DFT results

Measurements on GeO2 (P42/mnm) find a band gap of 4.68 eV (rutile). We ran DD-RSH-CAM on rutile germanium oxide and found that its calculated widest DOS gap near the Fermi level EF is 5.534 eV and its calculated HOMO-LUMO gap is 5.534 eV.

When tetragonal Sn2BeMgAs4 (I-4) is calculated with HSE06, the E_f is -0.31 eV/atom.

When Fe2Pd8Ag (C2/m) is calculated with PBEsol, the magnetization M is 0.79 μB/atom.

We ran HLE16 on a neutral vacant Ga site (site 3 of 3) in rhombohedral Al5Ga3P8 (R3m) (48-atom cell) and found that its maximum local spin moment is 0.420 μ_B.

We ran r²SCAN on the (001) surface plane of orthorhombic NbTaHf2Ge2 (Immm) (14.7 Å film) and found that its nearest-neighbor distance averaged over all atoms is 2.744 angstrom, its vertical distance between the film's topmost and bottommost nuclei is 12.01 angstrom and its closest atom–atom distance is 2.724 angstrom.

We ran r²SCAN on a neutral Sc interstitial in Sc6Sb2P (P-62m) (27-atom cell) and found that its largest displacement of a host atom is 0.713 angstrom.

When the (010) surface of AgH3NBr (P21/m) (8.9 Å film) is calculated with r2SCAN+D3(BJ)-ATM, the specific surface energy is 0.20 J/m2.

When the (100) surface plane of monoclinic Zn6S5Te (C2) (11.6 Å film) is calculated with PET-OMAD-S (machine-learned potential), the specific surface energy is 0.49 J/m2.

When LaAg3Al (I4mm) is calculated with LDA (remark: doubtful: it includes the strain energy of another functional's geometry), the E_f is -0.22 eV/atom.

When monoclinic InZr3C (C2/m) is calculated with PBEsol (remark: without LO-TO splitting), the top zone-centre optical mode is 608 1/cm.

We ran MACE-MPA-0 (machine-learned potential) on tetragonal Ga2AgNaTe4 (I-4) and found that its average volume per atom is 33.6 A^3/atom.

We ran HSE06+D3(BJ) on RhSb3Se3S5 (Cm) (remark: doubtful: it includes the strain energy of another functional's geometry) and found that its RhSb3S8–RhSb3Se8 mixing energy (R-3m endmembers as reference) is 6.460 meV per atom.

We ran PBEsol on a neutral Al-on-Hf antisite defect (site 2 of 5) in tetragonal Al3ZrHf12 (P4/mmm) (32-atom cell) and found that its electronic density of states near the Fermi level (within about 0.4 eV) is 0.975 states/eV per atom.

In experiments on GaMnGe (P4/nmm), the ordered moment is 1.66 μB (Cu2Sb type, for Mn, M(I) site). We ran MS0 on tetragonal GaMnGe (P4/nmm) and found that its electronic density of states near the Fermi level (within about 0.4 eV) is 0.515 states/eV per atom, its spin polarization near the Fermi level is -7.34 % and its maximum local spin moment is 3.099 μ_B.

We ran r²SCAN on a Ti-on-Ta substitution in monoclinic MoW4Ta (P21/m) (1 in 4) and found that its lattice parameter a is 5.498 angstrom, its b lattice parameter is 4.492 angstrom, its unit-cell edge length c is 7.800 angstrom, its average distance from the dopant site to its 8 nearest neighbors is 2.763 angstrom and its per-atom volume change ΔV/V0 is -0.559 %.

We ran PBEsol on tetragonal CuIr2Ta (I4/mmm) and found that its average volume per atom is 14.3 A^3/atom.

When the (100) surface plane of tetragonal rubidium monouranate (I4/mmm) (10.8 Å film) is calculated with HSE06, the specific surface energy is 0.53 J/m2.

When a neutral vacant O site in tetragonal IrRb2CsO4 (I-4m2) (32-atom cell) is calculated with HSE06 (remark: doubtful), the M_tot per cell is 8 μ_B.

When O substituting for F (site 1 of 6) in MgScAg2F7 (Imm2) (1 in 28) is calculated with r2SCAN+D3(BJ)-ATM (remark: doubtful), the calculated widest DOS gap near the Fermi level EF is 1.426 eV.

We ran r²SCAN on the (11-20) surface plane of trigonal lithium hexafluoroplumbate(IV) (P-31m) (5.0 Å film) and found that its ionization energy is 9.18 eV.

We ran r²SCAN on NaTlS3 (Cm) and found that its lattice parameter a is 8.668 angstrom, its b lattice parameter is 7.080 angstrom and its unit-cell edge length c is 4.518 angstrom.

When the (010) surface plane of orthorhombic BiIn2IrO8 (Cmmm) (6.9 Å film) is calculated with PBEsol (remark: not the ground state), the specific surface energy is 0.46 J/m2.

When tetragonal InPdZr6 (I4/mmm) is calculated with PBEsol, the elastic modulus C33 is 156.3 GPa, the elastic modulus C44 is 64.23 GPa, the Voigt-Reuss-Hill Poisson ratio ν_VRH is 0.339, the longitudinal sound velocity vl (polycrystalline) is 4.632 km s⁻¹, the aggregate shear-wave velocity VS is 2.288 km s⁻¹ and the ΘD (elastic) is 277.1 K.

When the (100) surface plane of orthorhombic BiCaLi (Pnma) (7.7 Å film) is calculated with vdW-DF-C09, the CBM depth below vacuum is 2.59 eV.